{"formula": "O3SiZn", "sg": "R32", "case": "+1% (0001) biaxial strain", "xc": "MACE-MPA-0 (machine-learned potential)", "E_strained − E_unstrained [meV per atom]": 2.566, "average in-plane stress (tensile positive) [GPa]": 4.373}
{"formula": "Ca2CdS4Sn", "sg": "P4/mmm", "xc": "DFT (PBE)", "density of states within about 0.2 eV of the Fermi energy [states/eV per atom]": 0.085}